{"compound": "amorphous InGaZnO4 (cooled at 3 K/ps)", "system": "In atom (neighbours O at 2.12, 2.13, 2.16, 2.18 and 2.23 Å; nearest metal Zn at 2.90 Å; 4.95 Å from the defect) at an O vacancy (charge +1; the missing O was bonded to 1 In, 1 Ga and 1 Zn; nearest metals Ga at 1.9 Å, In at 2.1 Å, Zn at 2.2 Å, Ga at 3.6 Å and Ga at 3.7 Å)", "method": "HSE06 on r2SCAN geometries", "remark": "not checked against measurements; a learned potential made the glass; this method's Ga and In couplings were 30 to 70% too small in two measured radicals; the isotropic part lacks core polarization; this form is never the stable one in HSE06", "Fermi contact term for ¹¹⁵In [MHz]": 108, "principal ¹¹⁵In hyperfine coupling constant of least magnitude [MHz]": 106, "principal hyperfine parameter Aii of ¹¹⁵In (second largest in magnitude) [MHz]": 106, "largest-magnitude eigenvalue of the In-115 hyperfine matrix [MHz]": 113}